Simulation summary

GaCr8Te16 (R-3m, #166) was studied in r2SCAN+rVV10, where its exfoliation energy equals 27.9 meV/Å² and its exfoliation energy without the dispersion term equals 10.8 meV/Å².

Within DFT (r2SCAN), Sc3AlC3 (Pnma, #62) is found to have a bulk modulus of 148 GPa.

Within hybrid DFT (HSE06), Hg5Cd5Te2S8 (P-4) is found to have a calculated band gap of 0.94 eV.

The (1 0 1) facet of BaIrTe3 (Pnma, #62) was studied in DFT (r2SCAN), where its work function equals 4.37 eV.